First-principles data

HISS gives the (100) surface of CoPt4Ni4 [I4/mmm] (7.9 Å film) a net magnetization of 0.88 μB per atom.
PBEsol predicts that GdSeO₃Cl [Pnma] has a net magnetization of 1.17 μB per atom.